CF$_3$ on clean TiN(100), molecular adsorption, coverage 0.86 nm⁻²; rev-vdW-DF2 (remark: the same calculation in r2SCAN+rVV10 missed its lab check); adsorption energy, negative when adsorption is favourable: -2.57 eV
gas-phase reaction SiH3N(C(CH3)(NCH3))(CH3) → CH3NC(CH3)NCH2 + SiH4; ωB97M-V//PBE0-D3(BJ) (remark: not checked against measurements); molar reaction enthalpy at 298 K: 174.2 kJ mol⁻¹
cubic AlP, Si$_{\mathrm{Al}}$ center, +1 charge state, 1 × 10²⁰ defects per cm³, excluding phonon scattering by free carriers; PBEsol (partly with r²SCAN force constants) + T-matrix and Boltzmann transport (remark: the same calculation in r2SCAN missed its lab check on dopants that give free carriers; the defect's scattering is probably a little low); average inverse phonon lifetime due to defects at 1 THz: 0.016 ns⁻¹; average inverse phonon lifetime due to defects at 1.5 THz: 0.090 ns⁻¹; average inverse phonon lifetime due to defects at 2 THz: 0.37 ns⁻¹; average inverse phonon lifetime due to defects at 3 THz: 6.2 ns⁻¹; average inverse phonon lifetime due to defects at 4 THz: 27 ns⁻¹; average inverse phonon lifetime due to defects at 6 THz: 62 ns⁻¹
bare Co(0001), reaction [C2H5O]* + MoO2Cl2 → Cl* + [C2H5O]MoO2Cl* at a full inhibitor layer of ethanol (bound by EtOH → C2H5O* + ½ H2; 5.4 per nm²), less one molecule per cell,, 1.47 nm² cell; r²SCAN+rVV10 (remark: not checked against measurements; a lower path may exist; the reference layer relaxed to a lower form; the top may be a constrained point on the way into the layer); E$_{TS}$ relative to the separated reactants: -0.64 eV
reaction Ru(hfac)(CO)2* → Ru(hfac)(CO)* + CO* on Ru(0001), hfac: hexafluoroacetylacetonate; optB88-vdW//rev-vdW-DF2 (remark: the same calculation in rev-vdW-DF2 missed its lab check); activation barrier relative to the adsorbed reactant: 0.52 eV
zeta-Nb$_2$O$_5$, Na$_{\mathrm{i}}$ center, using elemental reference phases for the atomic chemical potentials; DFT-HSE06 (remark: a lower state may be missing; not checked against measurements); defect formation energy at mid-gap: -2.22 eV; equilibrium charge state for a mid-gap Fermi level: 1 e; defect formation energy ΔH$_D$,q (q = +1, E$_F$ = E$_V$): -4.30 eV; defect formation energy ΔH$_D$,q (q = 0, E$_F$ = E$_V$): -0.31 eV
one H atom on free-standing monolayer h-BN with a four-atom hole (one N and its three neighbours) whose 6 rim atoms are replaced by O; r²SCAN+rVV10; zero-point correction to the barrier to pass through the sheet from where it lands: 0.04 eV
zinc-blende SiGe (space group F$\bar{4}$3m, cubic), Ga$_{\mathrm{Si}}$–H$_{\mathrm{i}}$, chemically ordered alloy, most stable configuration at every charge state; DFT-HSE06 (remark: the pair may not be bound; a charge isn't stable at this strain; not checked against measurements); (0/-2) transition level above the valence band maximum under -2% biaxial (001) in-plane strain, for the lowest-energy orientation: 0.912 eV; (0/-2) transition level above the valence band maximum under +2% biaxial (001) in-plane strain, for the lowest-energy orientation: 0.924 eV; ε(0/-2) − E$_{VBM}$ for the lowest-energy orientation under [110] uniaxial stress at +1% strain: 1.028 eV
aqueous oxidation of the Si-H bond of SiH-H on an edge of a ten-atom cage cut from silicon and capped with H, as on a (100) face (a cluster model of silicon) by peracetic acid, extra explicit H2O: 3, etchant: 1 mol/L, reaction type: multistep oxidation; PBE0-D3(BJ)/SMD//B3LYP-D4 (remark: this method missed its lab check); Gibbs energy of activation at 25 °C taken as the largest increase from the reactants or any preceding minimum: 114.7 kJ mol⁻¹; log10(k$_{Eyring}$/s⁻¹) per bond at 25 °C with 1 mol/L etchant: -7.3
the transition state in the aqueous cleavage of the Ge-Si bond of Ge(SiH3)2F-SiH3 (a cluster model of SiGe) by F⁻, 3 further explicit waters, etchant at 1 mol/L, direct path with no adduct; at this point: Ge-F forms, Ge-O forms, Ge-Si breaks and H transfer; ωB97M-V/SMD//B3LYP-D4; IAO charge on the central Ge atom: 0.93 e; IAO charge q(Si) of the leaving atom: -0.08 e
Ir at an W site in a-W$_{50}$Si$_{20}$N$_{30}$, mean of the per-site values; RPBE on r²SCAN geometries (remark: not checked against measurements; a learned potential made the glass; the glass settled further at some sites; other atoms move most in some hops; sites were chosen for an easy hop of the host's atom); energy barrier for hopping into an adjacent W vacancy: 0.74 eV; excess activation energy of vacancy-mediated hopping over W's own (hop barrier difference less vacancy binding): -0.91 eV
monoclinic ZrO$_2$, Te$_{\mathrm{O}}$ center, O site in a shell of 3 Zr, mean radius 2.09 Å, charge states +1 and 0 with net moments of 1 μB and 0 μB respectively; HISS (remark: it has rearranged away from the named sites; one charge is never the lowest (negative U); this method missed its lab check); trap level E$_t$ − E$_v$ (+1/0): 3.16 eV; trap depth E$_c$ − E$_t$ (+1/0): 2.98 eV
Hf-doped SrTiO$_3$ perovskite (1 Hf replacing Ti per 4 f.u.), stress-free, space group P1, pseudocubic axes a ≤ b ≤ c; r²SCAN+rVV10 (remark: not checked against measurements; its symmetry isn't settled); lattice parameter along the a axis: 3.924 Å; length of lattice vector b: 3.924 Å; unit-cell dimension c: 3.989 Å; V/f.u.: 61.43 Å³; mean angle subtended at a shared anion by adjacent octahedral cations: 169.3 deg
same-plane sulfur divacancy in freestanding single-layer SnS with the puckered structure; dielectric-dependent range-separated hybrid r²SCAN (remark: the same atoms are lower as another defect; an unsure charge correction; such values missed their lab check); trap level E$_t$ − E$_v$ (+2/0): 1.25 eV; trap depth E$_c$ − E$_t$ (+2/0): 1.83 eV; (+2/0) transition level referenced to vacuum: -4.42 eV
a single Cu adatom on one layer of pseudomorphic Ru on Rh(111); transition-state theory on RPBE with PBEsol's prefactor (remark: not checked against measurements; the added element's arrangement is assumed; only a scale, as the barrier is under 3 kT); k$_{hop}$ per path along the easiest direction (T = 250 °C): 2.4e+11 s⁻¹; k$_{hop}$ per path along the easiest direction (T = 400 °C): 3.8e+11 s⁻¹
gas-phase dissociative ionization e⁻ + WF5(OiPr) → WF5⁺ + OiPr + 2 e⁻; r²SCAN-D4//ωB97X-D3(BJ) (remark: not checked against measurements); E$_{th}$ (thermochemical, 0 K): 12.92 eV
polar o-Hf$_{0.5}$Zr$_{0.5}$O$_2$ with 6.25% of the cations replaced by Sc and 1.56% of the O sites left vacant as compensation, (111) film, equibiaxial strain +3%, one SQS realization (Hf$_{15}$Zr$_{15}$Sc$_2$O$_{63}$), lowest unconstrained path found for polarization switching in 32 f.u.; r²SCAN+rVV10; transition-state cell volume normalised by the number of cation sites: 34.31 Å³; theoretical band gap (at the transition state): 4.22 eV
ion-pair production in the gas phase (e + P$_2$H$_4$ → PH$_2$PH⁺ + H⁻ + e), parent molecule: diphosphane; ωB97M-V//ωB97X-D3(BJ) (remark: not checked against measurements); E$_{th}$ (thermochemical, 0 K): 10.48 eV
loss of one Cl atom from adsorbed SiCl$_2$F$_2$ to the surface, forming SiClF$_2$* and Cl*, on Si-terminated TiSi$_2$ (C54) (111); harmonic transition-state theory on optB88-vdW//rev-vdW-DF2 (remark: the same calculation in rev-vdW-DF2 missed its lab check on barriers); base-10 logarithm of the forward reaction rate constant in s⁻¹ at 200 °C: 5.4; base-10 logarithm of the forward reaction rate constant in s⁻¹ at 300 °C: 6.6; base-10 logarithm of the forward reaction rate constant in s⁻¹ at 400 °C: 7.4; log10 of the reverse rate coefficient in s⁻¹ per surface site at 300 °C, for unit coverages of the reacting species: 2.4; log10 of the reactive sticking coefficient at 300 °C: -6.3
gas-phase dissociative ionization e⁻ + ZnCl2(thf) → ZnCl2⁺ + THF + 2 e⁻, thf: tetrahydrofuran; r²SCAN-D4//ωB97X-D3(BJ) (remark: not checked against measurements); E$_{th}$ (thermochemical, 0 K): 12.04 eV
amorphous In-Ga-Zn-O (In:Ga:Zn = 1:1:2), O atom (bonded to 1 In and 3 Zn; 3.42 Å from the defect) at an O vacancy holding one H (charge +1; as H on metal; the missing O was bonded to 1 In, 1 Ga and 2 Zn; nearest metals In at 2.0 Å, Zn at 2.3 Å, Zn at 2.4 Å, Ga at 2.7 Å and Zn at 3.5 Å); HSE06 on r²SCAN geometries (remark: such values missed their lab check; a learned potential made the glass; includes a lasting rearrangement of the glass); ¹⁷O QCC (C_Q): -3.37 MHz
Br-covered Cu(100) at a coverage of 1.0 Br atoms/nm², starting from the clean surface, reaction HBr(g) → Br(surface) + 1/2 H2(g), lateral cell area of 1.01 nm²; r²SCAN+rVV10 (remark: this method missed its lab check); avg. reaction energy, zero to current coverage: -1.85 eV
free pair of neutral silver and iodine atoms, lowest-energy electronic solution found, vs. two non-interacting atoms; scalar-relativistic r²SCAN (remark: not checked against measurements); potential energy of interaction with the atoms 0.8 Å apart: 698.6 eV; potential energy of interaction with the atoms 0.9 Å apart: 445.7 eV; potential energy of interaction with the atoms 1 Å apart: 282.6 eV; potential energy of interaction with the atoms 1.1 Å apart: 178.5 eV; potential energy of interaction with the atoms 1.2 Å apart: 113.1 eV; potential energy of interaction with the atoms 1.3 Å apart: 71.94 eV
amorphous MoO3 with 4.1 OH per nm² (a model of molybdenum's native oxide), inhibitor layer of aniline (bound by aniline + OH* → C6H6N* + H2O), 1.46 nm² cell; HSE06-D3(BJ)//r²SCAN+rVV10 (remark: r2SCAN+rVV10 missed its lab check on layers' densities and losses; one patch of a glass that a learned potential made; this layer may not form); maximum coverage before sites run out or added molecules gain over 0.5 eV less than the first: 2.7 molecules per nm²